| formula | symmetry | case | theory | remark | substitution energy [eV] |
|---|---|---|---|---|---|
| Ag2Cr2SiS6 | C2/m | P substituting for S (3-fold site), 1 in 18 | WC | not the ground state; doubtful: it includes the strain energy of another functional's geometry | 1.16 |
| orthorhombic PdSiZr | Pnma, #62 | Sn_Pd, site fraction 1/8 | PBEsol | - | 2.50 |
| triclinic As2La6P3Se | P-1, #2 | Sn_As, site fraction 1/6 | LDA | doubtful: it includes the strain energy of another functional's geometry | 2.26 |
| chalcopyrite copper indium disulfide | - | Rh_Cu, site fraction 1/8 | SOGGA11 | doubtful: it includes the strain energy of another functional's geometry | 1.66 |
| trigonal S6Sn3Te2Ti | P3m1, #156 | P_S (site 3 of 6), site fraction 1/24 | HSE06+D3(BJ) | doubtful: it includes the strain energy of another functional's geometry | 1.75 |
| rhombohedral Cu3NbSeTe3 | R3m, #160 | Bi_Se, site fraction 1/4 | PBEsol | - | 2.16 |
| orthorhombic AuLa2Rh3Sb4 | C222, #21 | Zr_La, site fraction 1/6 | r²SCAN+SOC | doubtful: it includes the strain energy of another functional's geometry | 2.70 |
| orthorhombic NbSe8W3 | Pmm2, #25 | I_Se (site 2 of 4), site fraction 1/16 | PET-MAD-S 1.6 (machine-learned potential) | doubtful: it includes the strain energy of another functional's geometry | 1.52 |
| C54 titanium disilicide | - | Pd_Si, site fraction 1/24 | HSE06 | - | 1.14 |
| monoclinic Ge5Si6Sn | Pm, #6 | B_Si (site 4 of 6), site fraction 1/24 | r2SCAN | - | 0.85 |
| trigonal tantalum disilicide | P3_112, #151 | Ge_Ta, site fraction 1/9 | LDA | doubtful: it includes the strain energy of another functional's geometry | 4.37 |
| monoclinic Ag3SbTe4 | C2/m, #12 | Bi_Te (next to 4 Ag and 2 Sb), site fraction 1/12 | PET-MAD-S 1.6 (machine-learned potential) | - | 0.34 |
| trigonal Sb2VZr6 | P31m, #157 | Pb_Sb, site fraction 1/6 | LDA | doubtful: it includes the strain energy of another functional's geometry | 1.15 |
| tetragonal Ag3Al5 | P4mm, #99 | Ge_Al (site 5 of 5), site fraction 1/20 | r²SCAN+rVV10 | - | 0.69 |
| monoclinic La2MgY | C2/m, #12 | Cd_Mg, site fraction 1/8 | HSE06 | - | -0.48 |
| hexagonal Ge3Hf5 | P6_3/mcm, #193 | Mg_Hf (15-fold site), site fraction 1/20 | SevenNet-0 (machine-learned potential) | - | 0.90 |
| rhombohedral Ag2Ba4Ga | R-3m, #166 | Pt_Ag, site fraction 1/8 | MACE-MPA-0 (machine-learned potential) | - | -1.11 |
| tetragonal Cu3Pt | I4/mmm, #139 | Pd_Cu (site 2 of 2), site fraction 1/24 | HSE06 | - | 0.09 |
| trigonal molybdenum monophosphide | P3m1, #156 | Cu_Mo, site fraction 1/18 | AM05 | doubtful: it includes the strain energy of another functional's geometry | 2.59 |
| cubic BaKSb | F-43m, #216 | Si_Sb, site fraction 1/8 | SCAN+rVV10 | - | 2.93 |
| trigonal AgBa2 | P31m, #157 | Pd_Ag (site 1 of 2), site fraction 1/9 | r2SCAN | - | -0.81 |
| 2H beta-gallium monoselenide | - | Ir_Ga, site fraction 1/16 | rVV10 | doubtful | 2.36 |
| tetragonal CaMg4Pd2 | P4_2/mnm, #136 | Sn_Mg, site fraction 1/16 | PET-OMAD-S (machine-learned potential) | - | -0.65 |
| trigonal Au3BiIn3Sb2 | P3m1, #156 | Ga_Au (next to 4 In and 4 Sb), site fraction 1/12 | r²SCAN-L | doubtful: it includes the strain energy of another functional's geometry | 0.42 |